With hybrid DFT (HSE06), we obtain for an O vacancy near the interface of a-Al2O3 on In2O3(001) in the bixbyite (Ia-3) structure (1.1 Å from interface 2 in a-Al2O3, coordinated by 3 Al and 1 In) (remark: one site in one model; a charge may be bound only by the small cell; this method missed its lab check) an isotropic In-115 hyperfine coupling of the atom with the most spin (charge state +1) of 4716.0 MHz.